Computed values

sellaite (magnesium fluoride) / PET-OMat-S+D3(BJ) (machine-learned potential) / energy relative to the Pa-3 structure: -50.38 meV/atom
MgO2 (Fm-3m) / revTPSS (remark: doubtful: it includes the strain energy of another functional's geometry) / energy relative to the Pa-3 structure: 693.5 meV/atom
ruthenium dioxide (RuO2) (P42/mnm, #136) / LAK (remark: doubtful: it includes the strain energy of another functional's geometry) / energy relative to the Pa-3 structure: -91.04 meV/atom